crystal & space group & functional & result \\
\hline
Na3BaSr2Bi3 & Amm2 & r2SCAN+rVV10 shifted to the HSE06 gap & refractive index at long wavelengths 3.17; electronic permittivity 10.0; refractive index at 589 nm 4.25; birefringence at long wavelengths 0.012; birefringence at 589 nm 1.445; onset of direct absorption at 1 per μm 1.07 eV \\
NiFe2(PO4)2 & P21 & r2SCAN+U shifted to the HSE06 gap & refractive index at long wavelengths 1.75; electronic permittivity 3.07; refractive index at 589 nm 1.78; birefringence at long wavelengths 0.043; birefringence at 589 nm 0.044; Abbe number 45 \\
ThHTeBr & #160 & r2SCAN+rVV10 shifted to the HSE06 gap & refractive index at long wavelengths 2.60; electronic permittivity 6.74; refractive index at 589 nm 2.86; birefringence at long wavelengths 0.138; birefringence at 589 nm 0.233; Abbe number 6.1 \\
PoCl₆F₂ & #2 & r2SCAN shifted to the HSE06 gap+SOC & refractive index at long wavelengths 2.14; electronic permittivity 4.57; refractive index at 589 nm 2.36; birefringence at long wavelengths 0.648; birefringence at 589 nm 0.889; onset of direct absorption at 1 per μm 1.66 eV \\
C₁₀H₂₀O₄ & #2 & r2SCAN+rVV10 shifted to the HSE06 gap & refractive index at long wavelengths 1.57; electronic permittivity 2.45; refractive index at 589 nm 1.58; birefringence at long wavelengths 0.020; birefringence at 589 nm 0.020; Abbe number 75 \\
Mg₂Al₃CrS₈ (magnesium aluminum chromium sulfide) & #166 & r2SCAN shifted to the HSE06 gap & refractive index at long wavelengths 2.34; electronic permittivity 5.47; refractive index at 589 nm 2.44; birefringence at long wavelengths 0.062; birefringence at 589 nm 0.085; Abbe number 17 \\
La₂(C₃H₂O₆)₃·6H₂O & #155 & r2SCAN+rVV10 shifted to the HSE06 gap & refractive index at long wavelengths 1.54; electronic permittivity 2.38; refractive index at 589 nm 1.56; birefringence at long wavelengths 0.035; birefringence at 589 nm 0.036; Abbe number 58 \\
stillwellite-type LaSiBO₅ & #144 & r2SCAN shifted to the HSE06 gap & refractive index at long wavelengths 1.73; electronic permittivity 2.98; refractive index at 589 nm 1.74; birefringence at long wavelengths 0.010; birefringence at 589 nm 0.011; Abbe number 76 \\
Ba₃Mn₂HfO₉ (barium manganese hafnium oxide) & #194 & r2SCAN+U shifted to the HSE06 gap & refractive index at long wavelengths 2.20; electronic permittivity 4.83; refractive index at 589 nm 2.28; birefringence at long wavelengths 0.068; birefringence at 589 nm 0.084; Abbe number 20 \\
ZnMnWO₆ (zinc manganese tungsten oxide) & #102 & r2SCAN+U shifted to the HSE06 gap & refractive index at long wavelengths 2.53; electronic permittivity 6.41; refractive index at 589 nm 2.72; birefringence at long wavelengths 0.050; birefringence at 589 nm 0.024; onset of direct absorption at 1 per μm 2.79 eV \\
BaY₂PtO₅ (barium yttrium platinum oxide) & #127 & r2SCAN shifted to the HSE06 gap & refractive index at long wavelengths 2.19; electronic permittivity 4.79; refractive index at 589 nm 2.25; birefringence at long wavelengths 0.050; birefringence at 589 nm 0.060; Abbe number 28 \\
SrRhF₅ (strontium rhodium fluoride) & #15 & r2SCAN shifted to the HSE06 gap & refractive index at long wavelengths 1.58; electronic permittivity 2.50; refractive index at 589 nm 1.61; birefringence at long wavelengths 0.100; birefringence at 589 nm 0.149; Abbe number 21 \\
InWO4 & P21/c & r2SCAN+U shifted to the HSE06 gap & refractive index at long wavelengths 2.46; electronic permittivity 6.05; refractive index at 589 nm 2.31; birefringence at long wavelengths 0.152; birefringence at 589 nm 0.493; onset of direct absorption at 1 per μm 1.23 eV \\
SnKPS₄ & #14 & r2SCAN shifted to the HSE06 gap & refractive index at long wavelengths 2.32; electronic permittivity 5.40; refractive index at 589 nm 2.50; birefringence at long wavelengths 0.176; birefringence at 589 nm 0.252; onset of direct absorption at 1 per μm 2.69 eV \\
LiPr₄CuO₈ (lithium praseodymium copper oxide) & #65 & r2SCAN shifted to the HSE06 gap & refractive index at long wavelengths 2.14; electronic permittivity 4.57; refractive index at 589 nm 2.20; birefringence at long wavelengths 0.091; birefringence at 589 nm 0.126; Abbe number 22 \\
MoSiP₃O₁₁ & #167 & r2SCAN+U shifted to the HSE06 gap & refractive index at long wavelengths 1.68; electronic permittivity 2.81; refractive index at 589 nm 1.69; birefringence at long wavelengths 0.003; birefringence at 589 nm 0.003; Abbe number 50 \\
barium selenate (BaSeO₄) & #14 & r2SCAN shifted to the HSE06 gap & refractive index at long wavelengths 1.71; electronic permittivity 2.91; refractive index at 589 nm 1.72; birefringence at long wavelengths 0.033; birefringence at 589 nm 0.034; Abbe number 58 \\
TlPb8O4Br9 & P4/n & r2SCAN+rVV10 shifted to the HSE06 gap & refractive index at long wavelengths 2.25; electronic permittivity 5.05; refractive index at 589 nm 2.36; birefringence at long wavelengths 0.026; birefringence at 589 nm 0.033; Abbe number 16 \\
Na2LiHgF6 & P1 & r2SCAN shifted to the HSE06 gap & refractive index at long wavelengths 1.75; electronic permittivity 3.05; refractive index at 589 nm 1.76; birefringence at long wavelengths 0.360; birefringence at 589 nm 0.774; onset of direct absorption at 1 per μm 1.68 eV \\
KHfS2F & P21/m & r2SCAN shifted to the HSE06 gap & refractive index at long wavelengths 2.13; electronic permittivity 4.55; refractive index at 589 nm 2.26; birefringence at long wavelengths 0.413; birefringence at 589 nm 0.565; onset of direct absorption at 1 per μm 3.10 eV \\
Rb2(OH)I & P21/m & r2SCAN+rVV10 shifted to the HSE06 gap & refractive index at long wavelengths 1.66; electronic permittivity 2.75; refractive index at 589 nm 1.69; birefringence at long wavelengths 0.011; birefringence at 589 nm 0.011; Abbe number 32 \\
Cs₄NiAs₂ (cesium nickel arsenide) & #166 & r2SCAN+rVV10 shifted to the HSE06 gap & refractive index at long wavelengths 2.30; electronic permittivity 5.30; refractive index at 589 nm 3.30; birefringence at long wavelengths 0.558; birefringence at 589 nm 2.895; onset of direct absorption at 1 per μm 1.80 eV \\
InNaSiS₄ & #63 & r2SCAN shifted to the HSE06 gap & refractive index at long wavelengths 2.14; electronic permittivity 4.59; refractive index at 589 nm 2.23; birefringence at long wavelengths 0.165; birefringence at 589 nm 0.204; onset of direct absorption at 1 per μm 3.21 eV \\
TlBeBr₃ (thallium beryllium bromide) & #12 & r2SCAN+rVV10 shifted to the HSE06 gap & refractive index at long wavelengths 2.00; electronic permittivity 4.01; refractive index at 589 nm 2.06; birefringence at long wavelengths 0.036; birefringence at 589 nm 0.039; Abbe number 25 \\
HgZr₂Br₄ (mercury zirconium bromide) & #12 & r2SCAN+rVV10 shifted to the HSE06 gap & refractive index at long wavelengths 2.89; electronic permittivity 8.34; refractive index at 589 nm 2.98; birefringence at long wavelengths 1.392; birefringence at 589 nm 1.187; onset of direct absorption at 1 per μm 1.18 eV \\
RaGd2PtO5 & P4/mbm & r2SCAN shifted to the HSE06 gap & refractive index at long wavelengths 2.22; electronic permittivity 4.94; refractive index at 589 nm 2.28; birefringence at long wavelengths 0.047; birefringence at 589 nm 0.058; Abbe number 28 \\
AgCuZrTe₃ (silver copper zirconium telluride) & #12 & r2SCAN+rVV10 shifted to the HSE06 gap & refractive index at long wavelengths 3.65; electronic permittivity 13.3; refractive index at 589 nm 3.96; birefringence at long wavelengths 0.356; birefringence at 589 nm 0.579; onset of direct absorption at 1 per μm 0.81 eV \\
Rb₂GeOSeS & #12 & r2SCAN+rVV10 shifted to the HSE06 gap & refractive index at long wavelengths 1.87; electronic permittivity 3.51; refractive index at 589 nm 1.93; birefringence at long wavelengths 0.251; birefringence at 589 nm 0.295; Abbe number 21 \\
Sr2BiRuO6 & C2/m & r2SCAN shifted to the HSE06 gap & refractive index at long wavelengths 2.76; electronic permittivity 7.62; refractive index at 589 nm 2.73; birefringence at long wavelengths 0.109; birefringence at 589 nm 0.282; onset of direct absorption at 1 per μm 1.38 eV \\
erbium(III) selenite (Er₂(SeO₃)₃) & #2 & r2SCAN shifted to the HSE06 gap & refractive index at long wavelengths 1.84; electronic permittivity 3.40; refractive index at 589 nm 1.87; birefringence at long wavelengths 0.129; birefringence at 589 nm 0.139; Abbe number 40 \\
C9H27Si3Sn & R32 & r2SCAN+rVV10 shifted to the HSE06 gap & refractive index at long wavelengths 1.66; electronic permittivity 2.75; refractive index at 589 nm 1.70; birefringence at long wavelengths 0.026; birefringence at 589 nm 0.036; Abbe number 23 \\
Na₂YScTe₄ (sodium yttrium scandium telluride) & #10 & r2SCAN shifted to the HSE06 gap+SOC & refractive index at long wavelengths 2.70; electronic permittivity 7.29; refractive index at 589 nm 3.30; birefringence at long wavelengths 0.230; birefringence at 589 nm 0.676; onset of direct absorption at 1 per μm 1.97 eV \\